First-principles data

At the r2SCAN+rVV10 level, Ca1 In2 Sn1 Te4 [P2/m, No. 10] shows a volume per atom of 31 A^3/atom.

At the r2SCAN+rVV10 level, Ag1 Cd3 Cl8 [C2/m, No. 12] shows a volume per atom of 24 A^3/atom.

According to r2SCAN+U+rVV10, Cl6 K1 Mg1 Ni1 [C2, No. 5] has a volume per atom of 25 A^3/atom.

According to r2SCAN+rVV10, Au1 Cs4 H3 [Pmmm, No. 47] has a volume per atom of 36 A^3/atom.

According to r2SCAN+rVV10, CsAuBr6 [P-1] has a volume per atom of 34 A^3/atom.

At the r2SCAN level, BaZnAl2 [R-3m] shows a volume per atom of 26 A^3/atom.

According to r2SCAN, B2 Cu2 La3 N3 [I4/mmm, No. 139] has a volume per atom of 15 A^3/atom.

At the r2SCAN+rVV10 level, C15H12Br2N2O3 [Cc, No. 9] shows a volume per atom of 11 A^3/atom.

According to r2SCAN+rVV10, RbBaTaS4 [P21/m] has a volume per atom of 31 A^3/atom.

At the r2SCAN level, Ag1 F5 K4 [I4/m, No. 87] shows a volume per atom of 18 A^3/atom.

At the r2SCAN+U level, Mn1 O8 P2 Pb1 [C2/m, No. 12] shows a volume per atom of 12 A^3/atom.

At the r2SCAN+rVV10 level, Ti(SO4)2·2H2O [P2_1/c, No. 14] shows a volume per atom of 10 A^3/atom.